[optB88-vdW] Ni2In-type FeNiGe, (11-20) slab, film 8.0 angstroms in thickness (remark: not the ground state): net magnetic moment = 0.87 μB/atom
[PBEsol] Ti3Pd4 (space group R-3), neutral Ti-on-Pd antisite (14-fold site), 28-atom cell: density of states within about 0.4 eV of the Fermi level = 1.147 states/eV per atom
[HSE03] BaSrPt (space group P3m1, trigonal), (11-20) slab, film 4.4 angstroms in thickness (remark: doubtful: it includes the strain energy of another functional's geometry): surface energy = 0.49 J/m2
[PBEsol] AgZnBi (space group C2/m), neutral Ag-on-Bi antisite, 24-atom cell, from the pure elements (remark: doubtful: a reported test of magnetic order or of stability may not show what is said of it): formation energy = 0.47 eV
[r²SCAN] ordered In0.125Ga0.875 (space group I4/mmm, tetragonal): density of states within about 0.4 eV of the Fermi level = 0.378 states/eV per atom
[r²SCAN] Y2IrPd3Ga4 (space group P-4m2, tetragonal), Ag_{Ir} defect, 1 in every 4 substituted: lattice constant a = 4.165 Å, lattice constant c = 10.53 Å, mean distance from the doped site to its 4 nearest neighbours = 2.592 Å, change in volume per atom = 0.631 %
[r²SCAN] α-Ga2O3 (space group R-3c), Ni substituting for Ga, 1 in 28: calculated widest gap near the Fermi level = 1.827 eV, calculated gap between filled and empty levels = 0.510 eV; vs measured: undoped Ga2O3 (α, corundum, R-3c): band gap 5.1 eV
[HISS] BaTiNiAs2, (100)-cut slab, slab thickness of about 12 Å (remark: doubtful): electron affinity = 3.22 eV
[r²SCAN] MgNiP (space group P4/nmm, tetragonal): density of states within about 0.4 eV of the Fermi level = 0.527 states/eV per atom
[r²SCAN+D3(BJ)] Ba2HfOS3 (space group Immm, orthorhombic): hole mass (harmonic mean over directions) = 0.657 m_e
[PBEsol] Cs2BiF6 (space group Fm-3m), (111) surface, 16.1 Å film (remark: doubtful: the average over energy may be far from the value at the Fermi level itself, and can even change the other way): density of states within about 0.2 eV of the Fermi level = 0.542 states/eV per atom
[PBEsol] ordered Hf0.5Ti0.5TaGe (space group I4mm, tetragonal), (100) slab, film 3.8 angstroms in thickness: density of states within about 0.2 eV of the Fermi level = 1.398 states/eV per atom
[PET-MAD-S 1.6 (machine-learned potential)] Ag3Zn2F8 (space group C2/m, monoclinic): lowest optical phonon at the zone centre (negative if imaginary) = -51.00 cm⁻¹
[LDA+U+SOC] CmCd3O4 (space group Pm-3m, cubic): net magnetic moment = 0.82 μB/atom
[LDA] MgAg8In2 (space group C2/m, monoclinic), (100) slab, film 21.5 angstroms in thickness: density of states within about 0.2 eV of the Fermi level = 0.303 states/eV per atom
[PBEsol] NiCu4Al2 (space group Cm, monoclinic), (010) slab, film 7.1 angstroms in thickness: density of states within about 0.2 eV of the Fermi level = 0.376 states/eV per atom